Formula  Symmetry  Method  Remark  Result
CaGeTe₂  #166  DFT-r2SCAN  -  ΔH_f -0.89 eV per atom
ZrHg  #123  DFT-r2SCAN  the magnetic order is undecided  max. atomic moment 0.50 Bohr magnetons; J_s 0.00 T; magnitude of the spin polarisation of the Fermi-level density of states 0.0 %; E(lowest non-FM order) − E(FM) -3 meV per magnetic atom